Simulation summary

With r2SCAN50, we obtain for Hg2 Mg1 Mn2 Te5 (Imm2) (remark: not the ground state) a magnetization M of 1.00 μB/atom.
With r²SCAN, we obtain for ScCo4Zn (F-43m) (+1.5% uniaxial strain along [111]) a magnetization M of 0.97 μB/atom.
With HSE06, we obtain for Ru2CoCu (R-3m) (remark: doubtful) a magnetization M of 1.12 μB/atom.
With LDA, we obtain for Cr1 O4 Pb2 (I4/mmm) a magnetization M of 0.28 μB/atom.
With HSE06, we obtain for Co1 In3 Ni2 (Cmmm) (fixed Ni2AuIn3 cell) a magnetization M of 0.34 μB/atom.
Calculations on CoNi2Ga (P4/mmm) (-3% uniaxial strain along [001], other dimensions held) with HSE06 yield a magnetization M of 0.76 μB/atom.
Calculations on Cl4 O4 Sc3 V1 (Fmm2) with LDA yield a magnetization M of 0.17 μB/atom.
With AM05, we obtain for Cr1 Pb2 (P6222) (remark: not the ground state) a magnetization M of 1.40 μB/atom.
Calculations on Ba1 Co2 Sn2 (I4/mmm) with GGA-PBEsol yield a magnetization M of 0.16 μB/atom.
With r2SCAN+SOC, we obtain for Fe1 Ta5 (P4/mmm) a magnetization M of 0.10 μB/atom.
With PBEsol+SOC, we obtain for Fe1 Hg1 N1 Ni2 (P4/mmm) a magnetization M of 0.43 μB/atom.
Calculations on Co2 Fe1 Pt1 (P4/mmm) with optB88-vdW yield a magnetization M of 1.60 μB/atom.